DFT results

I2OSeV2 [P4mm] by LDA => calculated band gap E_g 0.0 eV
GeSSe, two-dimensional crystal, uniaxial strain of +2.4% in the sheet plane, transverse to the shortest primitive vector, no Poisson relaxation by LDA => calculated band gap E_g 0.0 eV
MgO2Zn [Pm] by HSE06@PBE => calculated band gap E_g 3.5 eV [experimental value: Mg0.5Zn0.5O (alloy): band gap = 4.5 eV (film)]
Ni5Zn2Al3 [P4/mmm], -1% biaxial strain in the (100) plane by WC => calculated band gap E_g 0.0 eV
Bi2O2Se [I4/mmm], +1.5% uniaxial strain along [001] by PBE+D3(BJ) => calculated band gap E_g 0.5 eV
W2TiRuO8 [P2/m], +1% biaxial strain in the (001) plane by r2SCAN => calculated band gap E_g 0.0 eV
LaY [R3m], -1.5% biaxial strain parallel to (0001), zero out-of-plane strain by r2SCAN+rVV10 => calculated band gap E_g 0.0 eV [experimental value: unstrained LaY (phase not stated): band gap = 0 eV (a metal, no gap)]
SSeTa [P-6m2] by HSE03 => calculated band gap E_g 0.0 eV [experimental value: SSeTa (phase not stated): band gap = 0 eV (a metal, no gap)]
HLi [Fm-3m] by PBE => calculated band gap E_g 3.0 eV
O2Sb [I4_1/amd] by PBE+D3 => calculated band gap E_g 0.0 eV [experimental value: O2Sb (phase not stated): optical gap = 2.95 eV (UV spectroscopy)]
Al6IrRh [P-6m2] by vdW-DF2 => calculated band gap E_g 0.0 eV
CoCuAl [Imma], at 4 GPa by PBE => calculated band gap E_g 0.0 eV
YGaAl2N4 [P-42m], +0.5% uniaxial strain along [001] by HSE06@PBE => calculated band gap E_g 3.0 eV
BaO6SrTi2 [Pmm2], +2.4% axial strain in the [001] direction by HSE06 => calculated band gap E_g 3.6 eV [experimental value: Ba0.5Sr0.5TiO3 (alloy, Pm-3m): optical gap = 3.2 eV (film, spin-coated at 8000 rpm on Si, annealed at 850 C, Tauc plot from reflectance)]
CuAu-type GaInP2 by PBEsol => calculated band gap E_g 0.9 eV [experimental value: Ga0.5In0.5P (alloy, F-43m): band gap = 1.9 eV (298 K, direct, random alloy (disordered Ga/In))]
FeO6Sr2Zr [Fm-3m] by AM05 => calculated band gap E_g 0.0 eV